Simulation summary

- CuNi₂In₂ (P3̄m1): MACE-MPA-0 (machine-learned potential) mean atomic volume 16.4 Å3/atom
- W₂Ti₂S₃Te₅ (P3m1): r2SCAN+rVV10 enthalpy of formation -0.64 eV/atom
- Cr2Rh2CoNi (Pm): GGA-PBEsol DOS within ~0.2 eV of EF 1.142 states/eV per atom
- ScHfPt₄Si₂ (Amm2): DFT-LDA (remark: doubtful: it includes the strain energy of another functional's geometry) enthalpy of formation -1.14 eV/atom